First-principles data

| crystal | space group | functional | nearest neighbours (Sc–Sb) [Å] | nearest neighbours (Eu–Sb) [Å] |
|---|---|---|---|---|
| EuScSb | I4/mmm | r2SCAN+rVV10 | 3.04 | 3.31 |